Task: estimate the DFT-HSE06 result for interstitial carbon in corundum (alumina) (charge +1, spin 1/2, about C1 symmetry, nucleus: Al with 6 O at 1.82 to 2.11 Å, 2.77 Å from the atom with the most spin) (remark: this charge is never the stable one; the isotropic part lacks core polarization).
Answer: smallest-magnitude principal value of the ²⁷Al hyperfine tensor 26.8 MHz, intermediate-magnitude principal value of the ²⁷Al hyperfine tensor 27.2 MHz and principal ²⁷Al hyperfine coupling of largest magnitude 32.5 MHz

Q: What does DFT-HSE06 give for nitrogen on the aluminum site in wurtzite aluminum nitride (charge -1, spin 1/2, about Cs symmetry, nucleus: Al with 4 N at 1.89 to 1.90 Å, 5.89 Å from the atom with the most spin, mean of 2 alike) (remark: the isotropic part lacks core polarization)?
A: The smallest-magnitude principal value of the ²⁷Al hyperfine tensor is 2.19 MHz, the intermediate-magnitude principal value of the ²⁷Al hyperfine tensor is 2.26 MHz and the principal ²⁷Al hyperfine coupling of largest magnitude is 2.92 MHz.